Q: What does optB88-vdW//rev-vdW-DF2 give for the reaction Ru(EtCp)(dmpd)* → Ru(EtCp)* + dmpd* on Ru(0001) precovered with 10.1 H per nm² (1.59 nm² cell, dmpd: 2,4-dimethylpentadienyl) (remark: the same calculation in rev-vdW-DF2 missed its lab check on clean surfaces' barriers; the search may have missed a lower arrangement of the layer; only an estimate, as no saddle converged; the clean surface's value is doubtful; further bonds break past the saddle)?
A: The difference in gas-referenced transition-state energy between the covered and clean surfaces (covered − clean) is 0.05 eV.

Task: estimate the optB88-vdW//rev-vdW-DF2 result for the surface reaction NH3(ads) + Cl(ads) → NH2(ads) + HCl(ads) on Mo(110) bearing 8.9 preadsorbed Cl per nm² (cell cross-section 1.12 nm^2) (remark: the same calculation in rev-vdW-DF2 missed its lab check on clean surfaces' barriers; the barrier may be too high, as the path starts above the reactants' lowest state; the layer rearranges into a higher form than its reference, and a lower one may exist; it binds differently on the clean surface; the clean surface's value is doubtful).
Answer: difference in gas-referenced transition-state energy between the covered and clean surfaces (covered − clean) 1.65 eV

Q: What does RPBE//rev-vdW-DF2 give for HCl* → Cl* + H* on Cl-precovered Rh(111) (4.0 Cl atoms/nm²) (cell cross-section 1.01 nm^2) (remark: the saddle is mainly another motion than the bond's breaking; the clean surface's value is doubtful)?
A: The difference in gas-referenced transition-state energy between the covered and clean surfaces (covered − clean) is 0.18 eV.